DFT results

Within r²SCAN+rVV10, the band of the N-C stretch of CH3 bonded to N (mixed with the N-C stretch of CH2 bonded to C and N; the higher in wavenumber of 2 such; one mode per cell) at the reacting site before the step (O)2Hf(NEtMe)2* + H2O → (O)2Hf(NEtMe)(OH)* + HNEtMe (earlier: Hf(NEtMe)4 binds at O-H and loses NEtMe as HNEtMe, then the grafted group loses NEtMe as HNEtMe to another O-H) on amorphous SiO2 with 4.1 OH per nm² (1.5 nm² cell) (remark: one small patch, and a learned potential made the glass) is found to have a d_avg of the bonds involved in the stretching mode of 1.449 Å, a bond-parallel Cartesian force constant k_∥ between the two bonded atoms of 20.4 eV/Å² and a portion of the band attributable to the stated motion of 61 %. Within DFT-PBEsol, the band of the symmetric Mo-C stretch of C bonded to Co, three Mo and O (mixed with the skeletal bend at C bonded to Co, three Mo and O; one mode per cell) at the reacting site after the step CoCp(CO)2 → Co(C5H5)(CO)* + CO* on bare Mo(110) surface (supercell cross-section 1.1 nm²) (remark: the product may have lower forms) is found to have a d_avg of the bonds involved in the stretching mode of 2.182 Å. The band of the O-H stretch of OH bonded to Ga (mixed with the O-H stretch of OH bonded to In and Zr; one mode per cell) at the reacting site after the step O-ZrCl3* + H2O → O-ZrCl2(OH)* + HCl (earlier: ZrCl4 binds at O-H and loses Cl as HCl) on amorphous InGaZnO4 with 6.9 OH per nm² (1.2 nm² cell) was studied in r²SCAN+rVV10 (remark: one small patch, and a learned potential made the glass; other bonds also changed, which the equation doesn't show; the product may have lower forms), where its d_avg of the bonds involved in the stretching mode equals 0.962 Å and its bond-parallel Cartesian force constant k_∥ between the two bonded atoms equals 50.1 eV/Å². Within r²SCAN+rVV10, the band of the symmetric C-H stretch of CH2 bonded to C and Ru (2 modes per cell) at the reacting site after the step Ru(dmbd)(CO)3 → Ru(dmbd)(CO)2* + CO* (dmbd = 2,3-dimethylbutadiene) on bare W(110) surface (supercell cross-section 1.1 nm²) (remark: the product may have lower forms) is found to have a d_avg of the bonds involved in the stretching mode of 1.085 Å and a bond-parallel Cartesian force constant k_∥ between the two bonded atoms of 32.3 eV/Å². Within DFT-PBEsol, the band of the antisymmetric C-H stretch of CH3 bonded to Si (the lower in wavenumber of 2 such; 4 modes per cell) at the reacting site after the step SiMe3(NMe2) → SiMe3* + NMe2* on bare Al(111) surface (supercell cross-section 1.1 nm²) (remark: the product may have lower forms) is found to have a d_avg of the bonds involved in the stretching mode of 1.105 Å. Within rev-vdW-DF2, the band of the Si-C stretch of CH3 bonded to two Si (one mode per cell) at the reacting site after the step SiMe3(NMe2) → SiMe3* + NMe2* on bare β-Si3N4(0001) (1.5 nm² cell) (remark: the product may have lower forms) is found to have a d_avg of the bonds involved in the stretching mode of 1.925 Å. The band of the C-H stretch of CH3 bonded to N (the highest in wavenumber of 6 such; one mode per cell) at the reacting site after the step Hf(NMe2)4 → Hf(NMe2)3* + NMe2* on adsorbate-free AlN(10-10) (supercell cross-section 0.9 nm²) was studied in DFT-PBEsol (remark: the product may have lower forms), where its d_avg of the bonds involved in the stretching mode equals 1.094 Å. Within DFT-PBEsol, the band of the Mo-O stretch of O bonded to Hf and Mo (one mode per cell) at the reacting site after the step O-MoO2Cl* + H2O → O-MoO2(OH)* + HCl (earlier: MoO2Cl2 binds at O-H and loses Cl as HCl) on (-111) facet of monoclinic HfO2 hydroxylated to 2.3 terminal and 2.3 bridging OH sites per nm² (supercell cross-section 1.3 nm²) (remark: the product may have lower forms) is found to have a d_avg of the bonds involved in the stretching mode of 1.786 Å. Within rev-vdW-DF2, the band of the symmetric Ru-C stretch of CH3 bonded to three Ru (one mode per cell) at the reacting site after the step AlMe2(OiPr) → AlMe(OiPr)* + Me* on bare Ru(0001) (1.0 nm² cell) (remark: the product may have lower forms) is found to have a d_avg of the bonds involved in the stretching mode of 2.286 Å. The band of the Hf-Cl stretch of Cl bonded to Hf (one mode per cell) at the reacting site after the step HfCl3* → HfCl2* + Cl* (earlier: HfCl4 dissociates at its bond to Cl) on bare (-111) surface of monoclinic ZrO2 (supercell cross-section 1.3 nm²) was studied in r²SCAN+rVV10 (remark: the product may have lower forms), where its d_avg of the bonds involved in the stretching mode equals 2.326 Å and its bond-parallel Cartesian force constant k_∥ between the two bonded atoms equals 15.2 eV/Å². The band of the Si-Cl stretch of Cl bonded to Si (one mode per cell) at the reacting site after the step SiMe3Cl → SiMe3* + Cl* on clean p(2×2)-reconstructed Si(100) surface with asymmetric dimers (supercell cross-section 1.2 nm²) was studied in DFT-PBEsol (remark: the product may have lower forms), where its d_avg of the bonds involved in the stretching mode equals 2.097 Å. Within DFT-PBEsol, the band of the symmetric Rh-N stretch of NH2 bonded to two Rh (2 modes per cell) at the reacting site after the step N2H4 → NH2* + NH2* (N2H4 dissociates at its N-N bond) on bare Rh(111) surface (supercell cross-section 1.0 nm²) (remark: the product may have lower forms) is found to have a d_avg of the bonds involved in the stretching mode of 2.045 Å. Within r²SCAN+rVV10, the band of the O-H stretch of weakly hydrogen-bonded OH bonded to two Al (the higher in wavenumber of 2 such; one mode per cell) at the reacting site before the step O-SiMe3* + TiCl4 → O-TiCl3* + SiMe3Cl (earlier: SiMe3(NMe2) binds at O-H and loses NMe2 as HNMe2) on hydroxyl-terminated α-Al2O3(0001) (15.3 μ-OH/nm²) (supercell cross-section 1.4 nm²) is found to have a d_avg of the bonds involved in the stretching mode of 0.955 Å, a bond-parallel Cartesian force constant k_∥ between the two bonded atoms of 51.3 eV/Å² and a hydrogen-bonding distance r(H···C) of 2.22 Å. The band of the Hf-Cl stretch of Cl bonded to Hf (mixed with the antisymmetric Zn-O stretch of O bonded to Hf and three Zn; one mode per cell) at the reacting site after the step HfCl4 → HfCl3* + Cl* on bare wurtzite ZnO(10-10) (supercell cross-section 1.3 nm²) was studied in DFT-PBEsol (remark: the product may have lower forms), where its d_avg of the bonds involved in the stretching mode equals 2.315 Å. Within DFT-PBEsol, the band of the N-H stretch of NH bonded to three Ta (12 modes per cell) on θ-TaN(0001), with a full layer of NH in the places of the next N (supercell cross-section 0.9 nm²) (remark: an idealized termination) is found to have a d_avg of the bonds involved in the stretching mode of 1.022 Å. Within rev-vdW-DF2, the band of the antisymmetric B-H stretch of BH2 bonded to Si (one mode per cell) at the reacting site after the step BH3(g) → BH2* + H* (at the two atoms of one dimer (bare Si and bare Si)) on bare Si0.25Ge0.75(001)-2×1 (supercell cross-section 2.5 nm²) (remark: the product may have lower forms) is found to have a d_avg of the bonds involved in the stretching mode of 1.202 Å. Within rev-vdW-DF2, the band of the symmetric N-C stretch of CH3 bonded to N (3 modes per cell) at the reacting site after the step Ge-H* + Hf(NMe2)4 → Ge-Hf(NMe2)3* + HNMe2 on Ge(111), with one H on each top Ge atom (1.2 nm² cell) (remark: the product may have lower forms) is found to have a d_avg of the bonds involved in the stretching mode of 1.457 Å. Within rev-vdW-DF2, the band of the antisymmetric N-C stretch of CH3 bonded to N (mixed with the rock of CH3 bonded to N; 3 modes per cell) at the reacting site after the step O-H* + Hf(NMe2)4 → O-Hf(NMe2)3* + HNMe2 on (0001) face of 4H-SiC with each surface silicon capped by a single OH group (supercell cross-section 1.0 nm²) (remark: an idealized termination; the product may have lower forms) is found to have a d_avg of the bonds involved in the stretching mode of 1.458 Å. Within DFT-PBEsol, the band of the As-S stretch of S bonded to As and two Ga (one mode per cell) on GaAs(100)-(2×2), ending in As-S pairs (supercell cross-section 1.3 nm²) is found to have a d_avg of the bonds involved in the stretching mode of 2.343 Å. The band of the Ir-C stretch of CH3 bonded to Ir (one mode per cell) at the reacting site before the step Me* + H* → CH4 (earlier: CH4 dissociates at a bond to H) on bare Ir(111) surface (supercell cross-section 1.0 nm²) was studied in r²SCAN+rVV10, where its d_avg of the bonds involved in the stretching mode equals 2.117 Å and its bond-parallel Cartesian force constant k_∥ between the two bonded atoms equals 7.7 eV/Å².